DFT results

Nb2W5 (space group C2/m), -0.5% biaxial strain in the (010) plane | MACE-MPA-0 (machine-learned potential) | V/N: 16.5 Å³ per atom